DFT results

- monoclinic V2SeS (space group C2/m), -2.25% uniaxial deformation along [010]: DFT (PBEsol) volume 13.9 A^3/atom